- potassium thallium neptunium oxide (K₂TlNpO₆) (space group Fm-3m): DFT (r2SCAN) energy separation between the two lowest conduction bands 0.70 eV, hole effective mass 1.8 m_0, valence-band density-of-states effective mass 11 m_0, effective density of states in the valence band at 300 K 9.6e+20 cm^-3, ΔE(VB1–VB2) 0.00 eV
- intermetallic HfPtAl₂ (space group Cmcm): DFT (r2SCAN) imaginary dielectric function ε_2 (interband only) at 3 eV 13, imaginary dielectric function ε_2 (interband only) at 5 eV 10
- ScCo3Ru3P4 (space group P-6m2): DFT (r2SCAN) ρλ figure of merit along the worst transport axis 60.6 ×10⁻¹⁶ Ω m²
- C₇H₁₆N₂O (space group P2₁2₁2): hybrid DFT (HSE06) calculated band gap E_g 6.3 eV